At the GGA-PBEsol level, tetragonal MnGe2 in No. 140 shows a mass density of 7.862 g/cm³, a nearest-neighbor distance averaged over all atoms of 2.509 Å, an a-axis lattice constant of 5.854 Å, a c-axis lattice parameter of 4.936 Å and a mean distance between the germanium site and the 15 closest atoms of 2.889 Å.
According to r²SCAN, orthorhombic NbZr5C2As2 in No. 38 has a mass density of 7.122 g/cm³, a nearest-neighbor distance averaged over all atoms of 2.359 Å, an a-axis lattice constant of 8.561 Å, a lattice parameter b of 3.487 Å, a c-axis lattice parameter of 11.29 Å and a mean distance between the zirconium site and the 2 closest atoms of 2.326 Å.
According to r²SCAN, rhombohedral CuLaPO in No. 166 has a mass density of 5.903 g/cm³, a nearest-neighbor distance averaged over all atoms of 2.335 Å, an a-axis lattice constant of 3.930 Å, a c-axis lattice parameter of 31.48 Å and a mean distance between the copper site and the 4 closest atoms of 2.344 Å.
According to r²SCAN, orthorhombic TaLu2AlO7 in No. 63 has a mass density of 8.314 g/cm³, a nearest-neighbor distance averaged over all atoms of 2.036 Å, an a-axis lattice constant of 7.500 Å, a lattice parameter b of 10.26 Å, a c-axis lattice parameter of 6.956 Å and a mean distance between the aluminum site and the 8 closest atoms of 2.387 Å.
According to HSE, cubic AgBC4N4 in No. 215 (-0.8% axial strain in the [001] direction) has a mass density of 1.913 g/cm³, a nearest-neighbor distance averaged over all atoms of 1.306 Å, a minimum first-shell coordination distance d_min of C of 1.151 Å, a longest C–neighbour distance in the first coordination sphere of 1.151 Å and an average lateral strain of 0.374 %. As measured, unstrained AgBC4N4 (cubic, P-43m) has a density of 1.964 g/cm³ (X-ray density).
At the r²SCAN+rVV10 level, rhombohedral TiAg2Br6 in No. 148 shows a mass density of 5.138 g/cm³, a nearest-neighbor distance averaged over all atoms of 2.573 Å, an a-axis lattice constant of 6.828 Å, a c-axis lattice parameter of 17.84 Å and a mean distance between the titanium site and the 6 closest atoms of 2.526 Å.
At the r²SCAN+rVV10 level, hexagonal AlB3N3P in No. 187 shows a mass density of 1.970 g/cm³, a nearest-neighbor distance averaged over all atoms of 1.775 Å, an a-axis lattice constant of 3.074 Å, a c-axis lattice parameter of 13.64 Å and a mean distance between the phosphorus site and the 3 closest atoms of 1.775 Å.
At the GGA-PBEsol level, orthorhombic Cu2BeGeSe4 in No. 40 shows a mass density of 5.362 g/cm³, a nearest-neighbor distance averaged over all atoms of 2.285 Å, an a-axis lattice constant of 7.757 Å, a lattice parameter b of 7.748 Å, a c-axis lattice parameter of 10.81 Å and a mean distance between the copper site and the 4 closest atoms of 2.374 Å.
According to r²SCAN, orthorhombic Zn2Ta3Zr in No. 42 has a mass density of 12.24 g/cm³, a nearest-neighbor distance averaged over all atoms of 2.661 Å, an a-axis lattice constant of 5.054 Å, a lattice parameter b of 9.082 Å, a c-axis lattice parameter of 9.042 Å and a mean distance between the zinc site and the 10 closest atoms of 2.696 Å.
According to r²SCAN, orthorhombic ordered KRu2As1.5P0.5 in No. 38 has a mass density of 5.766 g/cm³, a nearest-neighbor distance averaged over all atoms of 2.550 Å, an a-axis lattice constant of 5.770 Å, a lattice parameter b of 5.767 Å, a c-axis lattice parameter of 12.78 Å and a mean distance between the potassium site and the 20 closest atoms of 3.730 Å.
According to HSE, trigonal Cd3Pb3SSe5 in No. 156 has a mass density of 7.509 g/cm³, a nearest-neighbor distance averaged over all atoms of 2.905 Å, an a-axis lattice constant of 4.163 Å, a c-axis lattice parameter of 20.42 Å and a mean distance between the cadmium site and the 6 closest atoms of 2.858 Å.
According to r²SCAN, tetragonal ordered Sn0.5Ge0.25Si0.25O2 in No. 82 has a mass density of 6.401 g/cm³, a nearest-neighbor distance averaged over all atoms of 1.778 Å, an a-axis lattice constant of 4.746 Å, a c-axis lattice parameter of 10.74 Å and a mean distance between the tin site and the 8 closest atoms of 2.202 Å.
According to r²SCAN, orthorhombic Ni6Ti2HfMg3 in No. 65 has a mass density of 6.760 g/cm³, a nearest-neighbor distance averaged over all atoms of 2.559 Å, an a-axis lattice constant of 4.288 Å, a lattice parameter b of 12.89 Å, a c-axis lattice parameter of 6.218 Å and an avg. 1NN shell distance (Ni site) of 2.796 Å.
At the r²SCAN level, monoclinic TlNiS in No. 12 shows a mass density of 7.745 g/cm³, a nearest-neighbor distance averaged over all atoms of 2.378 Å, an a-axis lattice constant of 13.19 Å, a lattice parameter b of 3.383 Å, a c-axis lattice parameter of 5.673 Å and a β (conventional cell) of 90.74 deg.
At the GGA-PBEsol level, cubic MgCoRuZr in No. 216 shows a mass density of 7.635 g/cm³, a nearest-neighbor distance averaged over all atoms of 2.690 Å, an a-axis lattice constant of 6.212 Å and a mean distance between the magnesium site and the 8 closest atoms of 2.690 Å.
According to GGA-PBEsol, hexagonal NbLa3Sb5 in No. 193 has a mass density of 7.747 g/cm³, a nearest-neighbor distance averaged over all atoms of 3.035 Å, an a-axis lattice constant of 9.431 Å, a c-axis lattice parameter of 6.224 Å and a mean distance between the niobium site and the 8 closest atoms of 2.939 Å.
According to GGA-PBEsol, tetragonal CuNpSbO in No. 129 has a mass density of 10.67 g/cm³, a nearest-neighbor distance averaged over all atoms of 2.435 Å, an a-axis lattice constant of 3.933 Å, a c-axis lattice parameter of 8.820 Å and a mean distance between the antimony site and the 4 closest atoms of 2.580 Å.
According to r²SCAN, rhombohedral MoPbF6 in No. 166 has a mass density of 6.260 g/cm³, a nearest-neighbor distance averaged over all atoms of 2.049 Å, an a-axis lattice constant of 7.276 Å, a c-axis lattice parameter of 7.239 Å and a mean distance between the lead site and the 12 closest atoms of 2.756 Å.
According to r²SCAN, tetragonal TiCu2AgSe4 in No. 121 has a mass density of 5.436 g/cm³, a nearest-neighbor distance averaged over all atoms of 2.435 Å, an a-axis lattice constant of 5.678 Å, a c-axis lattice parameter of 11.35 Å and a mean distance between the titanium site and the 4 closest atoms of 2.410 Å.
According to HSE, orthorhombic SrAsP in No. 33 has a mass density of 3.631 g/cm³, a nearest-neighbor distance averaged over all atoms of 2.551 Å, an a-axis lattice constant of 10.84 Å, a lattice parameter b of 5.762 Å, a c-axis lattice parameter of 5.668 Å and a mean distance between the strontium site and the 4 closest atoms of 3.100 Å.
According to GGA-PBEsol, cubic CdUBa2O6 in No. 225 has a mass density of 7.535 g/cm³, a nearest-neighbor distance averaged over all atoms of 2.276 Å, an a-axis lattice constant of 8.598 Å and a mean distance between the cadmium site and the 6 closest atoms of 2.236 Å.
According to r²SCAN, monoclinic Hf3Y4Ge3O18 in No. 8 has a mass density of 6.653 g/cm³, a nearest-neighbor distance averaged over all atoms of 1.951 Å, an a-axis lattice constant of 16.59 Å, a lattice parameter b of 5.415 Å, a c-axis lattice parameter of 9.438 Å and a β (conventional cell) of 124.7 deg.
According to HSE06+D3, C4H6S2 in P21/c has a mass density of 1.354 g/cm³, a nearest-neighbor distance averaged over all atoms of 1.230 Å, an a-axis lattice constant of 4.078 Å, a lattice parameter b of 19.09 Å, a c-axis lattice parameter of 7.806 Å and a β (conventional cell) of 107.4 deg.
At the r²SCAN level, Zr2PtPdGa2 in P-6m2 shows a mass density of 10.09 g/cm³, a nearest-neighbor distance averaged over all atoms of 2.704 Å, an a-axis lattice constant of 4.477 Å, a c-axis lattice parameter of 5.910 Å and a mean distance between the zirconium site and the 14 closest atoms of 2.974 Å.
At the r²SCAN level, triclinic SnHgCu2Se2Te2 in No. 1 (P1 ordered phase, 50% dissimilar pairs) shows a mass density of 6.472 g/cm³, a nearest-neighbor distance averaged over all atoms of 2.502 Å, an a-axis lattice constant of 7.337 Å, a lattice parameter b of 7.433 Å and a c-axis lattice parameter of 8.560 Å.
According to r²SCAN, monoclinic Hg4Ba3Ge2 in No. 12 has a mass density of 8.057 g/cm³, a nearest-neighbor distance averaged over all atoms of 3.034 Å, an a-axis lattice constant of 12.41 Å, a lattice parameter b of 4.835 Å, a c-axis lattice parameter of 9.698 Å and a β (conventional cell) of 105.7 deg.
At the r²SCAN level, tetragonal Al4Ni2CoTa in No. 123 shows a mass density of 7.394 g/cm³, a nearest-neighbor distance averaged over all atoms of 2.531 Å, an a-axis lattice constant of 3.962 Å, a c-axis lattice parameter of 6.654 Å and a mean distance between the tantalum site and the 12 closest atoms of 2.741 Å.
At the HSE level, Cs2RbTaS2Se2 in Ccc2 shows a mass density of 4.064 g/cm³, a nearest-neighbor distance averaged over all atoms of 2.740 Å, an a-axis lattice constant of 10.60 Å, a lattice parameter b of 13.08 Å and a c-axis lattice parameter of 8.890 Å.
At the r²SCAN level, orthorhombic Al6CuRu5 in No. 65 shows a mass density of 7.663 g/cm³, a nearest-neighbor distance averaged over all atoms of 2.549 Å, an a-axis lattice constant of 4.183 Å, a lattice parameter b of 12.56 Å, a c-axis lattice parameter of 6.030 Å and a mean distance between the copper site and the 8 closest atoms of 2.617 Å.
At the r²SCAN level, rhombohedral ordered LaAs0.8Sb0.2 in No. 166 shows a mass density of 6.019 g/cm³, a nearest-neighbor distance averaged over all atoms of 3.119 Å, an a-axis lattice constant of 4.426 Å, a c-axis lattice parameter of 54.43 Å and a mean distance between the antimony site and the 6 closest atoms of 3.239 Å.
According to r²SCAN, hexagonal CuCNTe in No. 186 has a mass density of 3.876 g/cm³, a nearest-neighbor distance averaged over all atoms of 1.570 Å, an a-axis lattice constant of 4.305 Å, a c-axis lattice parameter of 11.59 Å and an avg. 1NN shell distance (Te site) of 2.046 Å.
At the r²SCAN level, ZrTaSiGe in Pmmm shows a mass density of 8.903 g/cm³, a nearest-neighbor distance averaged over all atoms of 2.675 Å, an a-axis lattice constant of 3.755 Å, a lattice parameter b of 3.811 Å, a c-axis lattice parameter of 4.859 Å and a mean distance between the tantalum site and the 12 closest atoms of 2.944 Å.